Calculated properties

Calculations on an SnS-type monolayer of GeS (at +2% strain along the armchair axis with the other axis held, uniform polarization reversal at fixed lattice, at the transition state) with r2SCAN+rVV10 (remark: not checked against measurements) yield a d_min(Ge–S) for Ge with CN = 5 of 2.32 Å and a largest Ge–S interatomic distance for Ge with 5 neighbours of 3.45 Å.